DFT results

the reaction TiBr4* + SiI3* → TiBr3* + SiBrI3* on Si-terminated TiSi(210) (axes b < c < a) by r²SCAN+rVV10//rev-vdW-DF2 (remark: the same calculation in rev-vdW-DF2 missed its lab check; an adsorbate has partly split; close to its periodic image, so may depend on the cell's size; a lower path, on which other bonds change too, may exist; a much lower path may exist; no saddle was found on the path) => barrier along the proposed path, relative to the separately adsorbed reactants 1.65 eV